Calculated properties

Formula & System & Functional & Remark & Result \\
\hline
As dangling bond with two Ga and one Al back bonds near the interface between Al$_2$O$_3$ and As-terminated GaAs(001) & 1.0 Å into the GaAs from interface 2, the lower As-terminated (001) face of GaAs against Al2O3, total charge 0, reaction: among the atoms of As• + HF, a step that breaks As-H and Al-F and forms As-H and Al-F & r2SCAN meta-GGA & one path at one site in one model; a more direct path may be much lower; an end point may not be fully relaxed; more than one step, with one saddle converged; not checked against measurements & energy of the transition state relative to the neutral passivated site alone and a free H atom -1.15 eV \\
an N dangling bond (backed by three Si) near the interface of Si3N4 on Si(111) & 5.2 Å into the amorphous Si3N4 from interface 1, total charge 0, reaction: N• + H2 → N-H + H & HISS & one path at one site in one model; not checked against measurements & energy of the transition state relative to the neutral passivated site alone and a free H atom 0.73 eV; energy of the final state relative to the neutral passivated site alone and a free H atom 0.22 eV \\